Calculated properties

## CoPt3(11-20) surface [R-3m], 5.4 Å film
GGA-PBEsol results
work function: 5.28 eV

## TiVSi4(001) surface [C2/m], 21.2 Å film
DFT-LDA results
work function: 4.53 eV

## ordered ZrS0.5Se1.5, P dopant on a Se site (site 3 of 3) in a sheet, 1 in 18
HSE06 hybrid DFT results
remark: doubtful: the k-mesh, or the interpolation on it, may be too coarse
work function: 6.17 eV

## Co2Ni3As2(010) surface [Ibam], 11.0 Å film
GGA-PBEsol results
work function: 4.41 eV

## Pd6Al5(001) surface [Immm], 6.4 Å film
GGA-PBEsol results
work function: 4.80 eV

## Pt2ZnGa2(100) surface [P4/mbm], 6.9 Å film
vdW-DF-C09 results
work function: 4.62 eV

## TiAu3Zn2(110) surface [P4/mmm], 4.3 Å film
HSE06 hybrid DFT results
work function: 4.23 eV

## β-diniobium carbide(11-20) surface [P-31m], 5.4 Å film
r2SCAN meta-GGA results
work function: 3.33 eV

## Hf2CoSn(010) surface [P21/m], 3.6 Å film
r2SCAN meta-GGA results
work function: 3.81 eV

## YIrSi [Pnma], (010) surface, 6.3 Å film
HSEsol results
work function: 4.09 eV

## Ta2W2MoS10 [Cm], sheet, 2 layers
optB88-vdW results
remark: doubtful
work function: 5.73 eV

## ZrPt5Zn4(110) surface [P4/mmm], 6.1 Å film
r2SCAN meta-GGA results
work function: 4.52 eV

## GeSbTe3, two-dimensional crystal
vdW-DF-cx results
work function: 5.01 eV

## NbW, (010) film, about 11 Å thick ({100} on the underlying cubic axes)
HSE06 hybrid DFT results
work function: 3.77 eV

## LaPdMnGe2(100) surface [I-4m2], 4.2 Å film
HISS results
remark: doubtful
work function: 3.74 eV

## PdNi5(10-10) surface [P-62m], 11.3 Å film
HSE12s results
remark: doubtful
work function: 4.07 eV

## RhPt2Bi4, (001)-oriented film, about 12 Å thick (on the ordered crystal's own axes), with Sb for the outermost Bi
MGGAC results
work function: 4.87 eV

## CaAg2Ga(10-10) surface [R-3m], 7.8 Å film
DFT-LDA results
work function: 3.82 eV

## BaLa3(110) surface [P4/mmm], 13.1 Å film
GGA-PBEsol results
work function: 2.68 eV

## Ca8Rh(111) surface [Fm-3m], 12.7 Å film
r2SCAN meta-GGA results
work function: 2.85 eV

## Fe2O3 [R-3c], (0001) surface, 6.6 Å film
r2SCAN meta-GGA results
remark: doubtful
work function: 4.23 eV
measured: work function 5.4 eV (α, single crystal, (0001) face, polished and annealed)

## La2Ni3Si2(001) surface [C2/m], 11.9 Å film
r²SCAN+rVV10 results
work function: 3.77 eV

## CaMgLaAg(110) surface [P4mm], 8.0 Å film
HSE06 hybrid DFT results
work function: 3.01 eV

## Sc2PdSi2, (100)-oriented film, about 13 Å thick (on the ordered crystal's own axes), with Zr for the outermost Sc
rev-vdW-DF2 results
work function: 3.95 eV